CuInP2S6-type monolayer of CuInP2Se6 at the transition state of uniform reversal with its dipole opposite to the polar form's, the polar form is taken with its dipole pointing up, in an applied vertical field D/ε0, positive upward, atoms held fixed by LDA (remark: not checked against measurements) → energy relative to its polar form at 2 V/nm 69.89 meV per 10-atom cell